First-principles data

[DFT-r2SCAN] Mn3Ru3ZnP4 (manganese ruthenium zinc phosphide) in P-6m2, no. 187: lattice constant a = 7.182 Å, lattice constant c = 3.287 Å
[DFT (LDA)] Pd3Te8 in R-3: density of states within about 0.4 eV of the Fermi level = 0.529 states/eV per atom
[HSE12s] SrLaIr4Ge4 in P4/mmm, Si substituting for Ge (site 1 of 2), 1 in 16: density of states within about 0.4 eV of the Fermi level = 0.293 states/eV per atom
[Stillinger-Weber (force field)] Cd2HgSeTe2 in P3m1: bulk modulus = 46 GPa
[DFT-r2SCAN] Fr6H2BrF3 in Cm, no. 8 (remark: doubtful): hole mass (harmonic mean over directions) = 8.838 m_e
[DFT-HSE06] Ti4InSnC2 (titanium indium tin carbide) in P-6m2, no. 187, Mg replacing In, 1-in-4 replacement (remark: doubtful: it includes the strain energy of another functional's geometry): substitution energy = 0.6 eV
[DFT-PBEsol] InGa4AlSb6 (indium gallium aluminum antimonide) in Cm, no. 8, (010) surface, 19.6-Å-thick slab: ionization potential = 4.5 eV
[r²SCAN-L] ordered Hf0.625Ti0.375C in Cm, no. 8, Cl replacing C (site 4 of 8), 1-in-24 replacement: density of states within about 0.4 eV of the Fermi level = 0.170 states/eV per atom
[DFT-HSE06] GaAl3P2As2 in Cmm2, no. 35, Sn replacing Ga, 1-in-4 replacement (remark: doubtful: it includes the strain energy of another functional's geometry): substitution energy = 1.9 eV
[DFT-r2SCAN] intermetallic Y8RuCu2, (110)-cut slab, thickness ≈ 10 Å, indices referred to the ordered cell, Lu substituted for the outermost Y: magnetic moment = 0.1 μB/atom
[DFT-PBEsol] Ag3AuSn4Sb4 (silver gold tin antimonide) in Pc, no. 7: mean distance from Au to its 6 nearest neighbours = 2.864 Å, mean distance from Ag to its 6 nearest neighbours = 2.894 Å
[HSEsol] Sc8C2O in C2/m: density of states within about 0.4 eV of the Fermi level = 0.774 states/eV per atom
[DFT-r2SCAN] (11-20) Hg2ZnSTe2 surface in P3m1, no. 156, 6.5-Å-thick slab: ionization potential = 5.5 eV
[DFT-HSE06] intermetallic V6RhGa in Pm-3, no. 200, Ag replacing Rh, 1-in-4 replacement: density of states within about 0.4 eV of the Fermi level = 0.749 states/eV per atom
[vdW-DF-C09] Pt3TeSe5 in Cm, no. 8: computed band gap = 0.0 eV
[TM] Mg6ZnIn2 in P-62m, neutral In-on-Mg antisite (13-fold site), 27-atom cell: density of states within about 0.4 eV of the Fermi level = 0.402 states/eV per atom